Crystal & Space group & Case & Method & Result & observed \\
\hline
Te$_2$AsPCl$_2$ & Cm & - & rVV10 & CBM effective mass 0.24 m₀ & - \\
CsBaP & F-43m & - & PET-OMAD-S (machine-learned potential) & enthalpy of formation -0.6 eV atom⁻¹ & - \\
Ga3PAs2 & Immm & - & LDA & density of states within about 0.2 eV of the Fermi energy 0.498 states/eV per atom & - \\
HfTi3Ge4 & Pmmm & +2.25% shear strain between [100] and [010] & GGA-PBEsol & density of states within about 0.2 eV of the Fermi energy 0.553 states/eV per atom; E$_{strain}$ 0.983 meV/atom; shear component of the stress tensor 0.842 GPa & - \\
CaCuAsF & P4/nmm & +1% [100] uniaxial strain & r²SCAN+D3(BJ) & cell volume per atom 16 Å3/atom & - \\
D022 NbAl3 & I4/mmm & - & LAK & density of states within about 0.2 eV of the Fermi energy 0.138 states/eV per atom & - \\
YOI & R$\bar{3}$m & (0001) plane strained biaxially by +2.4% & rev-vdW-DF2 & calculated band gap E$_g$ 2.3 eV & - \\
AuCu$_2$Al & P4/mmm & in the PdCu$_2$Al lattice & MACE-MPA-0 (machine-learned potential) & Voigt–Reuss–Hill shear modulus 44.24 GPa; Hill-averaged Young's modulus 122.8 GPa; elastic stiffness coefficient c$_{11}$ 210.3 GPa; elastic stiffness coefficient c$_{12}$ 195.2 GPa; elastic stiffness coefficient c$_{13}$ 147.9 GPa; elastic stiffness coefficient c$_{33}$ 244.4 GPa & - \\
SrCuGe$_3$ & I4mm & - & GGA-PBEsol & density of states within about 0.2 eV of the Fermi energy 0.233 states/eV per atom & - \\
SrLaVO$_4$ & Cmcm & - & r²SCAN & density of states within about 0.4 eV of the Fermi energy 0.237 states/eV per atom; spin polarization near E$_F$ 98.52 %; highest spin magnetic moment among all atomic sites 1.530 μB; total-energy difference E − E_Cmmm 0.72 meV/atom & - \\
NbMoAgAl$_5$ & Pmm2 & - & PBEsol+DMFT & max. long-lived d moment (PM state) 0.140 μB; highest instantaneous on-site magnetic moment of the d electrons 1.729 μB; quasiparticle mass enhancement 1/Z 1.105 & - \\
1T-TaSe$_2$ & P$\bar{3}$m1 & - & HSE06+D3(BJ) & calculated band gap E$_g$ 0.0 eV & TaSe2 (2H, P63/mmc): band gap = 0 eV (a metal, no gap) \\